First-principles data

When Cr4NiZnO8 (Cm) is calculated with r2SCAN+U, the electron effective mass is 15.00 m_e. When C8H8N2O (P-1) is calculated with r2SCAN+rVV10, the distance to the next valence band is 0.15 eV. When Cs2ThO3 (C2/m) is calculated with r²SCAN, the electrons per atom (filled shells, O 2p) is 4.9 and the band centre from the valence band top (filled shells, O 2p) is -1.08 eV. When Ir2B3 (C2/m) is calculated with r²SCAN, the colour CIELAB (L*) is 73, the colour CIELAB (a*) is 0.00, the colour CIELAB (b*) is 2 and the colour CIELAB (C*) is 2.